Simulation summary

Task: estimate the rev-vdW-DF2 result for Rh(acac)(CO)2 adsorbed on Rh(111) precovered with 23.5 B per nm² (1.57 nm² cell, acac: acetylacetonate) (remark: the surface itself rearranges; the layer has a lower arrangement that the search missed; the search may have missed a lower arrangement of the layer).
Answer: shortest bond from adsorbate Rh to surface B 2.18 Å, shortest bond from adsorbate C to surface B 1.55 Å, shortest bond from adsorbate O to surface B 1.39 Å, longest C-C bond length within the adsorbate 1.54 Å, longest Rh-O bond length within the adsorbate 2.21 Å and longest C-O bond length within the adsorbate 1.50 Å